First-principles data

self-trapped holes (a peroxide at charge +2) in amorphous In-Ga oxide (In:Ga = 1:5) (localized within a few Å of an O site at the valence band maximum, originally coordinated by two Ga (1.85, 1.90 Å) and one In (2.23 Å), Fermi level at the CBM, referenced to the pristine film) was studied in DFT-HSE06 (remark: a learned potential made the glass; not checked against measurements, and a related check on crystals missed; one site in one model), where its formation energy in charge state +2 equals 4.52 eV.
Within RPBE//r2SCAN+rVV10, the ligand transfer O* + POCl3 → O-POCl2* + Cl*, which hands Cl to a top Mg atom (originally bonded to 5 O) on bare MgO(100) (1.41 nm² cell) (remark: not checked against measurements) is found to have an energy of the product relative to the separated reactants of -0.52 eV.
Within harmonic transition-state theory on RPBE//rev-vdW-DF2, HCOOH(ads) → HCO(ads) + OH(ads) on EtCp-precovered Ir(111) (1.2 (EtCp) per nm²) (surface cell area 1.61 nm²) (remark: the reactant is unbound in this method, so this means little) is found to have a log10 of the forward rate constant in s⁻¹ at 200 °C of 6.2, a log10 of the forward rate constant in s⁻¹ at 300 °C of 7.1 and a log10 of the forward rate constant in s⁻¹ at 400 °C of 7.8.
An ordered monolayer of the phosphonic acid C8H19O3P (R-PO(OH)2 → RPO3H* + ½ H2, R = octyl) on pristine Pt(111) was studied in optB88-vdW on rev-vdW-DF2 geometries (remark: this kind of calculation missed its lab check; at one density or more, includes a rearrangement of the surface), where its grafting density giving the lowest per-molecule energy (of 3.75, 4.28 and 5) equals 3.75 molecules/nm².
Within HSE06 on r2SCAN+rVV10 geometries, rocksalt-structured AlN with 8.33% of its cation sites taken by Be and 8.33% by Hf (no applied stress, one SQS realization with cell contents Al40Be4Hf4N48) (remark: not checked against measurements) is found to have a VBM position with the wurtzite VBM as zero, anion-aligned of 0.60 eV and an E_CBM − E_CBM(wurtzite), aligned at the anions of 0.08 eV.
Within DFT-HSE06, the (Sn_Si–P_Si) defect complex in alpha-quartz SiO2 [P3_221] (charge 0, spin 1/2, about C1 symmetry, nucleus: O with 1 Si at 1.59 Å and 1 Sn at 1.97 Å, 1.97 Å from the atom with the most spin) is found to have a principal component of A(¹⁷O) with the smallest absolute value of -48.5 MHz, a ¹⁷O principal hyperfine coupling constant (middle by magnitude) of -48.6 MHz, a ¹⁷O principal hyperfine coupling constant (largest in magnitude) of -61.4 MHz and a core correction A1c to the ¹⁷O Fermi-contact hyperfine coupling of 2.15 MHz.
charge-compensated Pr-doped tetragonal Hf0.5Zr0.5O2 (P42/nmc) with Pr on 6.25% of cation sites and vacancies on 1.56% of O sites (no applied stress, one SQS realization with cell contents Hf15Zr15Pr2O63) was studied in DFT (LDA) (remark: not checked against measurements; the tetragonal cell is distorted, and is tetragonal only on average), where its shortest edge length of the pseudo-cubic unit cell equals 5.056 Å, its intermediate pseudo-cubic cell parameter equals 5.060 Å and its length of the longest pseudocubic cell edge equals 5.128 Å.
Within ωB97M-V/C-PCM//B3LYP-D4, Si-O bond breaking by H2O in the water-solvated Si(OSiH3)F2-OSiH3 cluster model of SiO2 (in neat water with 6 additional explicit waters, associative route) (remark: this method missed its lab check; the change with temperature is unreliable) is found to have a log₁₀(k_TST/s⁻¹) per bond (pure H₂O, 80 °C) of 4.1 and a log₁₀(k_TST/s⁻¹) per bond (pure H₂O, 160 °C) of 3.9.
interstitial O near the interface of SiO2 on the polar faces of GaN (5.1 Å into the GaN from interface 2, the N face, (000-1), of GaN against SiO2, bonded to 4 Ga at charge +2, bonded to 3 Ga at charge -2) was studied in HISS (remark: one site in one model; the same calculation in HSE06 missed its lab check), where its Et − Ev (0/-2), GaN equals 3.32 eV.
Within r2SCAN on HSE06 geometries, Ga_P in InP (charge +3, spin 1/2, about Cs symmetry, nucleus: P with 4 In at 2.51 to 2.58 Å, 4.52 Å from the atom with the most spin, mean of 2 alike) (remark: this charge is never the stable one; the isotropic part lacks core polarization) is found to have an isotropic component of the phosphorus-31 hyperfine tensor of 44.2 MHz and a ³¹P anisotropic hyperfine coupling constant b (A∥ = a + 2b) of 16.9 MHz.
The recoil ejection of O from the surface of hydroxylated monoclinic HfO2(-111), with 2.3 terminal OH and 2.3 bridging OH per nm² (kick along the outward normal to the O atom, which has 3 O-Hf bonds to the surface and lies 1.75 Å below the highest atom, 1.31 nm² cell at 0 K, one trajectory after a recoil of 10.97 eV) was studied in r2SCAN molecular dynamics, where its peak magnitude of the restoring force acting on the O recoil equals 5.55 eV/Å, its upward displacement of the O atom at maximum force equals 1.07 Å, its off-normal flight angle at the point of O escape equals 12 °, its parallel kinetic energy E∥ of O on clearing the surface equals 0.05 eV, its E_kin of the slab at the instant the ejected O clears the surface equals 0.38 eV and its max atomic displacement (slab atoms, at the time of O escape) equals 0.21 Å.
Within r2SCAN+rVV10, a surface Ga atom (bonded to 4 O, and to Cl of the adsorbate; 0.3 Å below the adsorbate-free surface's top heavy atom) beside reacted ZrCl4 (split into Cl3Zr (on Ga and O) and Cl (on Ga)) on bare (010)-oriented β-Ga2O3 surface (0.73 nm⁻² coverage) (remark: the surface is metastable, as it has a lower form; other products may be lower) is found to have a Ga-O bond length (min) of 1.88 Å, a Ga-O bond length (max) of 2.01 Å and a surface–adsorbate Ga–Cl bond length of 2.26 Å.
the Te(NiPr2)⁺ + Cl + 2e⁻ channel in electron ionization of gaseous TeCl(NiPr2) was studied in B2GP-PLYP-D3(BJ)//ωB97X-D3(BJ) (remark: not checked against measurements; a ground state's spin is unsure), where its thermodynamic threshold energy at 0 K equals 9.71 eV.
Within LAK on r2SCAN geometries, an O atom (bonded to 3 Ga at 1.84 to 1.90 Å) in a-GaZnO (Ga:Zn = 2:1) (undefected host, quenched structure no. 7) (remark: such values missed their lab check; a learned potential made the glass) is found to have a ¹⁷O quadrupolar coupling constant C_Q of 4.67 MHz.
Within DFT-HSE06, P on N's site next to P on N's site in wurtzite GaN [P63mc] (charge +1, spin 1/2, about Cs symmetry, nucleus: Ga with 4 N at 1.93 to 1.95 Å, 5.04 Å from the atom with the most spin, mean of 2 alike) (remark: this charge is never the stable one; the isotropic part lacks core polarization) is found to have a principal value of A(⁶⁹Ga) closest to zero of 1.46 MHz, a gallium-69 hyperfine parameter along the principal axis of second-strongest coupling of 1.97 MHz and a largest-magnitude principal value of the ⁶⁹Ga hyperfine tensor of 10.0 MHz.
Within r2SCAN+rVV10, the band of the Hf-N stretch of N bonded to two C and Hf (mixed with the rock of CH3 bonded to N; the higher in wavenumber of 2 such; one mode per cell) at the reacting site after the step Hf(NMe2)4 → Hf(NMe2)3* + NMe2* on p(2×2)-O on Ru(0001) at a quarter monolayer in hcp hollows (cell area 1.0 nm²) (remark: the product may have lower forms) is found to have an average bond length for the stretching mode of 2.054 Å, an interatomic force constant along the bond axis, from the Cartesian Hessian of 14.4 eV/Å² and a band composition (share of the assigned motion) of 32 %.
a monoclinic (P21/c) HfO2 supercell with 12.5 La atoms per 100 cation sites and 3.12 compensating vacancies per 100 O sites, with the dopants filling consecutive cation planes stacked along [001] of the polar phase (relaxed lattice, Hf28La4O62 simulation cell) was studied in DFT-HSE06, where its εr^S (static, mean) equals 19.2, its smallest eigenvalue of the static εr tensor at zero strain change equals 16.7, its intermediate principal static dielectric constant at constant strain equals 20.0 and its largest eigenvalue of the static dielectric tensor at fixed strain equals 20.9.
The recoil ejection of O from the surface of O/W(110) (2×1), θ = 0.5 ML, threefold-hollow adsorption (PKA: outermost O, 3 O-W bonds to the surface, recoil energy 9.075 eV at polar angle 50° from the outward normal, random unblocked azimuth, 1.13 nm² cell, 0 K, single MD trajectory) was studied in r2SCAN molecular dynamics, where its upward displacement of the O atom at 8.17 fs equals 0.51 Å, its upward displacement of the O atom at 20.85 fs equals 1.03 Å, its upward displacement of the O atom at 38.23 fs equals 1.52 Å, its upward displacement of the O atom at 60.04 fs equals 2.06 Å, its upward displacement of the O atom at 77.02 fs equals 2.52 Å and its upward displacement of the O atom at 97.14 fs equals 3.05 Å.
Within spin-polarized r2SCAN+rVV10 on geometries relaxed without spin, a shorted capacitor of wurtzite AlN (0001) between Ti-ended TiN(111) electrodes (8 cation planes thick, rock-salt TiN strained to fit the film, abrupt single-domain model, with 1/3 N added for each outermost cation at its top interface, polarized toward the top interface) (remark: not checked against measurements; includes any change in the interface's reconstruction) is found to have an energy relative to the stoichiometric interface (N2 reference at 0 K, uncorrected) of -2.18 eV per N added.
Within LAK on r2SCAN geometries, a Zn atom (bonded to 4 O; 3.32 Å from the defect) at interstitial H (charge +1; as a hydroxyl; nearest metals Zn at 2.3 Å, Ga at 2.5 Å, Ga at 2.6 Å, In at 2.6 Å and In at 2.9 Å) in a-In–Ga–Zn–O with cation ratio In:Ga:Zn = 2:1:3 (remark: such values missed their lab check; a learned potential made the glass; the sign means little, as η is near 1) is found to have a ⁶⁷Zn quadrupolar coupling constant C_Q of 20.1 MHz.
Within ωB97X-D3(BJ), gaseous Ti(vinyl)(NMe2)3⁻ (doublet, anion of: tris(dimethylamido)(vinyl)titanium) is found to have a stockholder (Hirshfeld) charge on Ti of 0.42 e, a vinyl group Hirshfeld charge of -0.41 e, a lowest net charge (Hirshfeld) on an individual dimethylamide ligand of -0.34 e, a maximum Hirshfeld charge among the dimethylamido ligands of -0.32 e, a net Hirshfeld spin population at the Ti site of 0.86 and a Hirshfeld ρ_spin(vinyl) of 0.06.
Within rev-vdW-DF2 on r2SCAN+rVV10 geometries, one H2O molecule in amorphous phase of GeS2 (lowest-energy site in one cell, centered 2.41 Å from the nearest atom of the pristine glass, shortest contact H–S 2.14 Å) (remark: not checked against measurements; a learned potential made the glass; bonds of the glass change) is found to have an E(host + dissolved gas) − E(host) − E(free gas) of -0.50 eV.
Within HSE06 ΔSCF on r2SCAN+rVV10 geometries, a surface O atom (bonded to 3 Zr, and to Si of the adsorbate; 1.1 Å below the adsorbate-free surface's top heavy atom) beside intact adsorbed SiH2(NEt2)2 on hydroxylated m-ZrO2(-111) at a bridging OH coverage of 4.5 nm⁻² (0.75 nm⁻² coverage) (remark: its lab check passed, but had no case like this; a bond of the surface opens) is found to have an EB(O 1s) (adsorbate-free surface E_vac = 0, calibrated to one experimental line) of 535.27 eV and an O 1s BE shift from the substrate signal of 0.63 eV.
Within PBEsol on HSE06 geometries, Tc_Al in AlN (charge +2, spin 1, about C3v symmetry, nucleus: N with 1 Tc at 1.89 Å and 3 Al at 1.95 to 1.97 Å, 1.89 Å from the atom with the most spin, mean of 3 alike) is found to have a ¹⁴N isotropic hyperfine coupling constant of -1.11 MHz, a ¹⁴N dipolar HFCC A_dip (A∥ = A_iso + 2A_dip) of -1.51 MHz, a ¹⁴N NQCC of 1.04 MHz and a local spin population from Voronoi analysis of 0.105 electrons.
The reaction Al-O + H2 → Al-H + H-O of one molecule with one Al-O bond in amorphous phase of Zr2Al2O7 (attack on Al with 5 O ligands, at one bond of length 1.86 Å selected for a low TS, leaving O attached to 2 Al and 2 Zr at 90°, 132° and 140° relative to the bond) was studied in r2SCAN+rVV10 (remark: barely checked against measurements; a learned potential made the glass; probably about 0.2 eV too low, to judge by coupled cluster on molecules; the search is unsure in glasses with a metal), where its ETS (vs. free gas + empty glass) equals 1.26 eV and its barrier to reaction from the molecule's energetically most favourable state beside the bond equals 0.33 eV.
Within LAK ΔSCF on r2SCAN geometries, a Zn atom (neighbours O at 1.95, 2.02 and 2.03 Å; H at 1.75 Å; nearest metal In at 2.93 Å; 1.74 Å from the defect) at an O vacancy holding one H (charge -1; as H on metal; the missing O was bonded to 1 In and 3 Zn; nearest metals Zn at 1.7 Å, Zn at 1.9 Å, In at 2.0 Å, Zn at 2.1 Å and Zn at 3.3 Å) in a-In–Ga–Zn–O with cation ratio In:Ga:Zn = 3:1:2 (remark: not checked against measurements; a learned potential made the glass; it may ionize in a larger cell; metals trap two of the electrons, and in HSE06 such forms are almost never as stable as charge +1; without the cell's charged background, about 0.2 eV higher per unit of positive charge) is found to have a Zn 2p XPS binding energy shift vs. the mean over Zn atoms in the defect-free film of 0.12 eV.
Within HSE06-D3//r2SCAN+rVV10, NO adsorbate on a clean In0.5Ga0.5As(110) substrate (non-dissociative adsorption, θ = 0.69 nm⁻²) (remark: the same calculation in r2SCAN+rVV10 missed its lab check; the alloy is an ordered stand-in; a bond of the surface opens) is found to have an adsorption energy, negative when adsorption is favourable of -0.12 eV.
The etch step (*Ge)2(*GeH)Ge(OH) + HBr(g) → (*Ge)2(*GeH)GeBr + H2O(g) (HBr replacing OH) on (OH + H)/Ge(100)-(2×1) (one pair on each dimer, every OH on the same side of the row) (at the Ge whose 1.80 Å bond ruptures, initially bound to O at 1.80 Å and to Ge at 2.44, 2.45 and 2.52 Å, lateral cell area 1.28 nm²) was studied in transition-state theory on HSE06-D3(BJ)//r2SCAN+rVV10 (remark: r2SCAN+rVV10 missed its lab check on barriers; a higher saddle may lie on the way; a proton is already shared or passed in the adsorbed state; the saddle covers only a later part of the step), where its log10 of the rate constant in s⁻¹ for reaction from the adsorbed state at 25 °C equals 8.7, its log10 of the rate constant in s⁻¹ for reaction from the adsorbed state at 250 °C equals 10.5 and its log10 of the rate constant in s⁻¹ for reaction from the adsorbed state at 600 °C equals 11.5.
Within rev-vdW-DF2, a 4-layer stack of H-MoTe2 in AbA BcB CaC BcB stacking (sites lettered from the bottom, anions in capitals) (remark: not checked against measurements; sensitive to the choice of valence shells) is found to have a per-interface interlayer cohesive energy of 22.79 meV/Å^2.
Within DD-RSH-CAM, K on Bi's site in rhombohedral Bi2Se3 [R-3m] (remark: a further charge may be stable; this method missed its lab check) is found to have a most positive stable charge state of 0.00 e and a lowest charge state that is stable of -2 e.
Within DFT-PBEsol, the band of the antisymmetric C-H stretch of CH3 bonded to Si (6 modes per cell) at the reacting site before the step SiMe3* → SiMe2* + Me* (earlier: SiMe3(NMe2) dissociates at its bond to NMe2) on bare Al(111) surface (cell area 1.1 nm²) is found to have an average bond length for the stretching mode of 1.105 Å.
W-site-doped 2H-WSe2 (P63/mmc) with an atomic ratio Tc/(W + Tc) of 4.17% (6.7×10²⁰ cm⁻³) (bulk layered crystal, periodic array of neutral dopants, at the undoped r2SCAN+rVV10 lattice, site symmetry mm2) was studied in r2SCAN+rVV10 (remark: not checked against measurements; another form is close in energy, and other methods may prefer it), where its mean linear eigenstrain of the cell equals -0.001 %, its relative c-axis expansion expected on cell optimization equals -0.068 %, its relative linear expansion perpendicular to c expected on cell optimization equals 0.033 %, its fractional lattice constant change divided by dopant number density equals -0.01 Å³ and its calculated strain-only band gap change ΔEg on doping equals -0.004 eV.